Computed values

| Formula | Symmetry | System | expt. | Functional | Calculated smallest direct gap [eV] |
|---|---|---|---|---|---|
| SiC | P6₃/mmc | - | SiC (3C, F-43m): smallest direct gap = 5.8 eV (X5v-X1c critical point transition, assigned with band calculation, reflectivity) | GFN1-xTB (tight binding) | 4.147 |
| C₅Si | P3m1 | (0001) plane strained biaxially by +1.5% | - | GGA-PBEsol | 3.180 |
| GaTiTaO₆ | P4₂nm | - | - | PBEsol+U | 1.916 |
| CdZnGe4O10 | Amm2 | - | - | HSE | 2.985 |